Task: estimate the HSE06 result for neodymium copper sulfide (NdCu3S3) in P-31m, trigonal.
Answer: ε(0) 14.7

Q: What does HSEsol give for Cd2SnGeP4 in I-4?
A: The ε(0) is 12.2.

Q: What does HSE06 give for lanthanum copper sulfide (LaCu3S3) in P-31m, trigonal?
A: The ε(0) is 14.0.

Task: estimate the r2SCANh result for barium zirconium oxide (BaZr2O5) in Pnma, orthorhombic.
Answer: ε(0) 15.9